Calculated properties

FeSnRuO6 (P42nm)
functional: r²SCAN
density of states at the Fermi energy including spin-orbit interaction: 0.04 per eV per atom

Ca₃Al₂As₄ (C2/c, no. 15), Si-for-Al substitution
functional: HSE06
ε(+1/0) − Ev: 1.42 eV
donor ionization energy (+1/0): 0.31 eV
acceptor ionization energy (0/−1): 1.43 eV
Ec − ε(0/−1): 0.30 eV

Cs₃NpO₂Cl₄ (C2/c, no. 15), (100) facet, outermost layer half a plane of Cs, subsurface Cl
functional: r2SCAN+rVV10
outward shift δz of outer Cs atoms with respect to mid-slab: -0.14 Å

Cd₂ZnO₃ (Imm2, no. 44), Zn vacancy
functional: HSE06
ε(+2/0) − Ev: 0.60 eV
Ec − ε(+2/0): 0.66 eV
ε(0/−2) − Ev: 1.25 eV
Ec − ε(0/−2): 0.01 eV

Ag₂PO₃F (C2/c, no. 15), (001) facet, outermost layer half a plane of Ag, subsurface F
functional: r²SCAN
calculated surface band gap: 1.39 eV

ordered GeTe₀.₅Se₀.₅ (R3m, no. 160), antisite Te on the Se sublattice, growth conditions giving the lowest defect formation energy
functional: r2SCAN+rVV10 with HSE06 band edges
remark: further charges may be stable
energy of defect formation with the Fermi level at the gap centre: -0.09 eV

Y(CN2)F (P21/m), F on N's site, site 2e at 0.14 0.25 0.88, in equilibrium with the phases into which the crystal would decompose
functional: r2SCAN with HSE06 band edges
remark: further charges may be stable
energy of defect formation with the Fermi level at the gap centre: 1.92 eV

Sn(SeO3)2 (P21/c), Sb on Sn's site
functional: HSE06
ε(+1/−1) − Ev: 3.29 eV
Ec − ε(+1/−1): 1.66 eV